DFT-HSE06 run on HgZnTe2 (space group I-42d), (110) surface, 6.7 Å film finished: E_vac − E_VBM = 5.55 eV
DFT (LDA) run on Ca1 Li1 Sb1 (space group No. 62), (001) surface, 8.2 Å film finished: E_vac − E_VBM = 3.08 eV
DFT-PBEsol run on H5 K1 Rb4 (space group No. 166), (11-20) surface, 8.3 Å film finished: E_vac − E_VBM = 3.20 eV
DFT-r2SCAN run on Mo2 Se4 Te2 Zr1 (space group No. 8), two-dimensional crystal, 1 layer (remark: doubtful) finished: E_vac − E_VBM = 5.14 eV